The C$_{i}$ defect in TaB$_{2}$ (P6/mmm) (CH$_{4}$ and H$_{2}$ partial pressures of 1 bar each, compound formation neglected) was studied in r2SCAN+rVV10 on rescaled r2SCAN geometries (remark: not checked against measurements; the real crystal is probably full of vacancies, unlike this ideal one), where its log10 of the solubility in C atoms per host atom (100 °C) equals -83.1, its log10 of the solubility in C atoms per host atom (400 °C) equals -43.7 and its log10 of the solubility in C atoms per host atom (800 °C) equals -25.2.
Within RPBE on rescaled r2SCAN geometries, the C$_{i}$ defect in Nb$_{2}$N (P-31m) (C_N plus the kicked-out N atom, p_CH$_{4}$ = p_H$_{2}$ = 1 bar, competing compounds not considered) (remark: not checked against measurements; the lowest interstitial has a host atom off its site, which may take a high barrier to reach; in the undisturbed crystal it would dissolve less, bind to vacancies more strongly and perhaps move faster) is found to have a log10 of the solubility in C atoms per host atom (100 °C) of -3.2.